Simulation summary

With r2SCAN meta-GGA, we obtain for MgGeO3 [Pna21] a formation enthalpy of -2.3 eV/atom. In experiments on MgGeO3 (phase not stated), the formation enthalpy is -1208.3 kJ/mol (298 K).